Ba2La3Cu2CmO10 [No. 38]
functional: r2SCAN+U
electrons per atom (filled shells, Cu 3d): 9.2
band centre from the valence band top (filled shells, Cu 3d): -4.07 eV
electrons per atom (filled shells, Cm 6d): 1.2
band centre from the valence band top (filled shells, Cm 6d): -2.80 eV
electrons per atom (filled shells, Cm 5f): 7.1
band centre from the valence band top (filled shells, Cm 5f): -1.15 eV

titanium diarsenide (TiAs2) [No. 140]
functional: DFT-r2SCAN
electrons per atom (filled shells, Ti 3d): 2.9
band centre from the Fermi level (filled shells, Ti 3d): -2.14 eV
electrons per atom (filled shells, As 4s): 1.7
band centre from the Fermi level (filled shells, As 4s): -11.07 eV
electrons per atom (filled shells, As 4p): 3.6
band centre from the Fermi level (filled shells, As 4p): -3.34 eV

B1 Pd2 Rh4 Sc2 [No. 139]
functional: DFT-r2SCAN
electrons per atom (filled shells, Sc 3d): 1.7
band centre from the Fermi level (filled shells, Sc 3d): -2.32 eV
electrons per atom (filled shells, Rh 4d): 8.3
band centre from the Fermi level (filled shells, Rh 4d): -2.40 eV
electrons per atom (filled shells, Pd 4d): 9.2
band centre from the Fermi level (filled shells, Pd 4d): -3.46 eV

Ge4 La2 Pd3 Pt1 [No. 115]
functional: DFT-r2SCAN
electrons per atom (filled shells, La 5d): 2.1
band centre from the Fermi level (filled shells, La 5d): -2.59 eV
electrons per atom (filled shells, La 4f): 0.2
band centre from the Fermi level (filled shells, La 4f): -2.03 eV
electrons per atom (filled shells, Pd 4d): 9.2
band centre from the Fermi level (filled shells, Pd 4d): -3.70 eV

Y2Ga3Al [Fmmm]
functional: DFT-r2SCAN
electrons per atom (filled shells, Y 4d): 2.0
band centre from the Fermi level (filled shells, Y 4d): -1.93 eV
electrons per atom (filled shells, Ga 4s): 1.0
band centre from the Fermi level (filled shells, Ga 4s): -7.21 eV
electrons per atom (filled shells, Ga 4p): 2.4
band centre from the Fermi level (filled shells, Ga 4p): -2.73 eV

Eu5 O7 S6 V3 [No. 59]
functional: DFT-r2SCAN
electrons per atom (filled shells, Eu 5d): 1.2
band centre from the Fermi level (filled shells, Eu 5d): -3.54 eV
electrons per atom (filled shells, Eu 4f): 6.4
band centre from the Fermi level (filled shells, Eu 4f): -0.92 eV
electrons per atom (filled shells, V 3d): 3.2
band centre from the Fermi level (filled shells, V 3d): -3.02 eV

Mn3 Rh2 Se8 [No. 12]
functional: DFT-r2SCAN
electrons per atom (filled shells, Mn 3d): 5.3
band centre from the valence band top (filled shells, Mn 3d): -3.46 eV
electrons per atom (filled shells, Rh 4d): 8.0
band centre from the valence band top (filled shells, Rh 4d): -2.52 eV
electrons per atom (filled shells, Se 4p): 4.5
band centre from the valence band top (filled shells, Se 4p): -3.21 eV

B2 Ba2 K1 Na1 O6 [No. 12]
functional: DFT-r2SCAN
electrons per atom (filled shells, O 2p): 5.1
band centre from the valence band top (filled shells, O 2p): -2.20 eV

O6 Sn1 Te1 Zn1 [No. 163]
functional: DFT-r2SCAN
electrons per atom (filled shells, Zn 3d): 10
band centre from the valence band top (filled shells, Zn 3d): -4.03 eV
electrons per atom (filled shells, Sn 5s): 0.6
band centre from the valence band top (filled shells, Sn 5s): -6.37 eV
electrons per atom (filled shells, Sn 5p): 0.9
band centre from the valence band top (filled shells, Sn 5p): -3.88 eV

Bi1 Cl6 In1 Sr1 [No. 163]
functional: r2SCAN+rVV10
electrons per atom (filled shells, Cl 3p): 5.6
band centre from the valence band top (filled shells, Cl 3p): -2.74 eV

In3 Pd1 Pt2 Zr3 [No. 189]
functional: DFT-r2SCAN
electrons per atom (filled shells, In 5s): 1.1
band centre from the Fermi level (filled shells, In 5s): -6.63 eV
electrons per atom (filled shells, In 5p): 2.4
band centre from the Fermi level (filled shells, In 5p): -3.20 eV

Cs2 F6 In1 Rb1 [No. 225]
functional: DFT-r2SCAN
electrons per atom (filled shells, In 5p): 0.6
band centre from the valence band top (filled shells, In 5p): -2.01 eV
electrons per atom (filled shells, F 2p): 5.7
band centre from the valence band top (filled shells, F 2p): -0.80 eV

beta-hafnium oxyphosphate
functional: DFT-r2SCAN
electrons per atom (filled shells, Hf 5d): 1.7
band centre from the valence band top (filled shells, Hf 5d): -3.57 eV
electrons per atom (filled shells, P 3p): 1.0
band centre from the valence band top (filled shells, P 3p): -5.30 eV
electrons per atom (filled shells, O 2p): 5.0
band centre from the valence band top (filled shells, O 2p): -2.83 eV

Ca1 Ge2 O6 Sr1 [No. 15]
functional: DFT-r2SCAN
electrons per atom (filled shells, Ge 4s): 0.5
band centre from the valence band top (filled shells, Ge 4s): -7.05 eV
electrons per atom (filled shells, Ge 4p): 1.0
band centre from the valence band top (filled shells, Ge 4p): -3.84 eV
electrons per atom (filled shells, O 2p): 5.1
band centre from the valence band top (filled shells, O 2p): -2.16 eV

Pd1 Pt9 Zr2 [No. 123]
functional: DFT-r2SCAN
electrons per atom (filled shells, Zr 4d): 2.9
band centre from the Fermi level (filled shells, Zr 4d): -3.77 eV
electrons per atom (filled shells, Pd 4d): 9.3
band centre from the Fermi level (filled shells, Pd 4d): -2.42 eV
electrons per atom (filled shells, Pt 5d): 8.9
band centre from the Fermi level (filled shells, Pt 5d): -3.48 eV

C14H18Cl4MoN2 [C2/m]
functional: r2SCAN+rVV10
electrons per atom (filled shells, N 2p): 3.6
band centre from the valence band top (filled shells, N 2p): -5.41 eV
electrons per atom (filled shells, H 1s): 0.7
band centre from the valence band top (filled shells, H 1s): -5.69 eV
electrons per atom (filled shells, Mo 4d): 4.1
band centre from the valence band top (filled shells, Mo 4d): -2.91 eV

B3 Cl1 O9 Sr5 [No. 20]
functional: DFT-r2SCAN
electrons per atom (filled shells, B 2p): 1.0
band centre from the valence band top (filled shells, B 2p): -3.97 eV
electrons per atom (filled shells, O 2p): 5.1
band centre from the valence band top (filled shells, O 2p): -2.32 eV
electrons per atom (filled shells, Cl 3p): 5.7
band centre from the valence band top (filled shells, Cl 3p): -2.67 eV

Al9 Gd1 Ni3 [No. 155]
functional: DFT-r2SCAN
electrons per atom (filled shells, Gd 5d): 2.6
band centre from the Fermi level (filled shells, Gd 5d): -2.38 eV
electrons per atom (filled shells, Gd 4f): 7.0
band centre from the Fermi level (filled shells, Gd 4f): -4.86 eV
electrons per atom (filled shells, Ni 3d): 8.9
band centre from the Fermi level (filled shells, Ni 3d): -2.53 eV

BaCaSnCl6 [P-31c]
functional: r2SCAN+rVV10
electrons per atom (filled shells, Ba 5p): 6.0
band centre from the valence band top (filled shells, Ba 5p): -11.76 eV
electrons per atom (filled shells, Sn 5s): 2.0
band centre from the valence band top (filled shells, Sn 5s): -4.22 eV
electrons per atom (filled shells, Sn 5p): 1.3
electrons per atom (filled shells, Cl 3p): 5.7

Ba2SnAs2 [P4/mbm]
functional: r2SCAN+rVV10
electrons per atom (filled shells, As 4s): 1.8
band centre from the Fermi level (filled shells, As 4s): -10.86 eV
electrons per atom (filled shells, As 4p): 4.1
band centre from the Fermi level (filled shells, As 4p): -2.91 eV

C11H14N2O7S [No. 4]
functional: r2SCAN+rVV10
electrons per atom (filled shells, C 2p): 2.6
band centre from the valence band top (filled shells, C 2p): -5.45 eV
electrons per atom (filled shells, H 1s): 0.7
band centre from the valence band top (filled shells, H 1s): -5.60 eV
electrons per atom (filled shells, O 2p): 4.7
band centre from the valence band top (filled shells, O 2p): -3.23 eV

MnNi14Ga [Amm2]
functional: DFT-r2SCAN
electrons per atom (filled shells, Mn 3d): 5.7
band centre from the Fermi level (filled shells, Mn 3d): -2.89 eV
electrons per atom (filled shells, Ni 3d): 8.8
band centre from the Fermi level (filled shells, Ni 3d): -2.27 eV
electrons per atom (filled shells, Ga 4s): 1.3
band centre from the Fermi level (filled shells, Ga 4s): -8.01 eV

Sr6Cr2RuO12 [P-1]
functional: r2SCAN+U
electrons per atom (filled shells, Cr 3d): 4.0
band centre from the valence band top (filled shells, Cr 3d): -2.98 eV
electrons per atom (filled shells, Ru 4d): 5.6
band centre from the valence band top (filled shells, Ru 4d): -4.68 eV
electrons per atom (filled shells, O 2p): 5.1
band centre from the valence band top (filled shells, O 2p): -2.84 eV

Zr2PdCu [P4/mmm]
functional: DFT-r2SCAN
electrons per atom (filled shells, Zr 4d): 3.1
band centre from the Fermi level (filled shells, Zr 4d): -2.16 eV
electrons per atom (filled shells, Pd 4d): 9.2
band centre from the Fermi level (filled shells, Pd 4d): -3.97 eV
electrons per atom (filled shells, Cu 3d): 9.7
band centre from the Fermi level (filled shells, Cu 3d): -3.24 eV